Al39Ti19Zr2(100) surface (#25); DFT-r2SCAN; γ_surf: 1.91 J/m²
In4SnSe2S6 (Cm), interstitial Ag; r2SCAN+rVV10; relaxation volume of one Ag interstitial: 20.3 Å3; net cell magnetic moment change ΔM for one added Ag atom: 0.00 Bohr magnetons
TaCuKRbSe4 (#22); r2SCAN+rVV10; average volume per atom: 29.4 A^3/atom
Hf9N10H2 (#164); DFT-r2SCAN; net spin moment: 0.00 Bohr magnetons per atom
Ta4CuBi10LaO28 (#1); HSEsol; computed bandgap: 1.25 eV
GaCu22Ca6 (#225); DFT-r2SCAN; formation energy: -0.11 eV/atom
thallium(I) hexafluoroarsenate (#148); G0W0@r2SCAN (with r2SCAN's spin-orbit coupling added); computed spin-orbit-corrected G0W0 minimum direct gap: 8.92 eV; computed Eg,dir − Eg (G0W0+SOC): 0.11 eV
Ir2SrAs2 (#139); r2SCAN+rVV10; K0: 103 GPa